First-principles data

## yttrium orthoscandate (YScO3) (P63/mmc)
HSE06 results
calculated band gap E_g: 4.91 eV
measured: YScO3 (amorphous): band gap = 6.0 eV (film)

## Au2 La3 (C2/m)
r2SCAN results
calculated band gap E_g: 0.00 eV

## B2 Ni1 O6 Si1 (R-3)
HSE06 results
calculated band gap E_g: 5.78 eV

## As2 Au2 K3 Rb1 (Pm)
HSE06 results
calculated band gap E_g: 1.55 eV

## Eu1 P12 Ru4 (Im-3)
r2SCAN results
calculated band gap E_g: 0.00 eV

## SrPd3Si2 (C2/m)
r2SCAN results
calculated band gap E_g: 0.00 eV

## C10H11ClO2 (P-1)
HSE06 results
calculated band gap E_g: 4.05 eV

## Ag1 Mg2 Pd3 (P4/mmm)
r2SCAN results
calculated band gap E_g: 0.00 eV

## Br6 Cs1 Dy1 Mn1 (P312)
HSE06 results
remark: 4f levels left out
calculated band gap E_g: 4.86 eV

## Cl2 Np1 O2 (Pnma)
r²SCAN+U results
calculated band gap E_g: 1.50 eV

## La2 O4 Sr1 (Fd-3m)
GW (G₀W₀@r²SCAN) results
calculated band gap E_g: 5.54 eV

## Ca3 O14 Ru4 Sr3 (P1)
HSE06 results
calculated band gap E_g: 0.94 eV

## Ga4 Li1 O8 V1 (C2/m)
HSE06 results
calculated band gap E_g: 2.86 eV

## Br2 Ce1 Cl4 K2 (C2/m)
HSE06 results
calculated band gap E_g: 3.04 eV

## O7 Rb2 Sn4 (P-1)
r2SCAN results
calculated band gap E_g: 1.92 eV

## AgMnF4 (I41md)
HSE06 results
calculated band gap E_g: 2.69 eV